First-principles data

- AuBiIn in P6<sub>3</sub>mc: HSE12s density of states within about 0.2 eV of the Fermi level 0.420 states/eV per atom
- Au<sub>2</sub>SnSrZn in I-4m2, (100) facet, 6.6 Å thin film: HISS (remark: doubtful) density of states within about 0.2 eV of the Fermi level 0.391 states/eV per atom
- Pt8Ge in I4/mmm, (001) surface, 4.0 Å film: r²SCAN (remark: doubtful) density of states within about 0.2 eV of the Fermi level 1.260 states/eV per atom
- Al<sub>3</sub>Ni<sub>7</sub> in C2/m, (010) facet, 5.4 Å thin film: optPBE-vdW density of states within about 0.2 eV of the Fermi level 0.906 states/eV per atom
- CaScSe2, (100) film, about 8 Å thick ({110} on the underlying cubic axes), with Ba for the outermost Ca: WC density of states within about 0.2 eV of the Fermi level 0.464 states/eV per atom
- InNb<sub>5</sub> in P4/mmm, (101) facet, 9.6 Å thin film: GGA-PBEsol density of states within about 0.2 eV of the Fermi level 0.845 states/eV per atom
- NTaV<sub>2</sub> in C2/m, (010) facet, 8.7 Å thin film: MVS density of states within about 0.2 eV of the Fermi level 0.619 states/eV per atom
- B<sub>4</sub>CaSc in P6/mmm, (11-20) facet, 4.8 Å thin film: r²SCAN density of states within about 0.2 eV of the Fermi level 0.719 states/eV per atom
- AuSnAs in P3m1, (11-20) surface, 7.8 Å film: optB88-vdW density of states within about 0.2 eV of the Fermi level 0.453 states/eV per atom
- Ag<sub>2</sub>SrZn in R-3m: HSE density of states within about 0.2 eV of the Fermi level 0.393 states/eV per atom, mean Fermi velocity 8.799 10⁵ m/s
- Fe2Co3Ge in P-3m1, (10-10) surface, 3.4 Å film: GGA-PBEsol density of states within about 0.2 eV of the Fermi level 0.974 states/eV per atom, spin polarisation near the Fermi level -59.60 %
- Br<sub>6</sub>Cs<sub>2</sub>Tc in Fm-3m, (110) facet, 7.4 Å thin film: r²SCAN+SOC (remark: doubtful: the average over energy may be far from the value at the Fermi level itself, and can even change the other way) density of states within about 0.2 eV of the Fermi level 1.415 states/eV per atom
- NaS<sub>2</sub>Zr in R-3m, (11-20) facet, 9.1 Å thin film: HSE density of states within about 0.2 eV of the Fermi level 0.202 states/eV per atom
- GeSiTi<sub>4</sub> in P4/mcc, (101) facet, 7.7 Å thin film: HSE density of states within about 0.2 eV of the Fermi level 0.491 states/eV per atom
- BaCuGaPd in R3m, (11-20) facet, 8.7 Å thin film: r²SCAN density of states within about 0.2 eV of the Fermi level 0.642 states/eV per atom
- Sb<sub>4</sub>Se<sub>3</sub>Te<sub>3</sub> in Immm: DFT-LDA density of states within about 0.2 eV of the Fermi level 0.528 states/eV per atom